{"formula": "DyGdO₈V₂", "sg": "I4̄m2", "xc": "HSE06 hybrid DFT", "remark": "doubtful: it includes the strain energy of another functional's geometry", "excess enthalpy over a mechanical mixture of I41/amd GdVO₄ and I41/amd DyVO₄ [meV atom⁻¹]": 79.47}